First-principles data

AlGa2B3N2P4 in Cm, under biaxial strain of +0.75% in the (001) plane by GLLB-SC => calculated direct gap E_g,dir 0.525 eV
Mo3S5Se in R3 by vdW-DF2 => E_f -0.75 eV atom⁻¹